DFT results

- pair of identically oriented GaSe monolayers undergoing interlayer slip from AbbA BccB to AbbA CaaC stacking, in-plane lattice strained -4% along both axes, site letters run upward, cations lowercase and anions uppercase: DFT-LDA (remark: not checked against measurements) fixed lattice constant (a = (1 + ε)a_monolayer at the applied strain ε) 3.558 angstrom, change in the electrostatic potential offset (upper vacuum plateau minus lower) 49.1 mV, switchable P_2D (half the absolute change in vertical dipole per area) 0.218 pC/m, interlayer slip barrier 10.94 meV per unit cell, sliding barrier per area ΔE/A 0.998 meV Å⁻², ideal interlayer shear strength 249 MPa
- diamond cubic Si [Fd-3m], Al on Si's site next to Se on Si's site, charge 0, spin 1/2, about C3v symmetry, nucleus: Se with 3 Si at 2.50 to 2.51 Å and 1 Al at 2.55 Å, part of the defect, 2.5 Å from the atom with the most spin: PBEsol on HSE06 geometries (remark: probably depends on the cell's size) local spin population from Voronoi analysis 0.041 electrons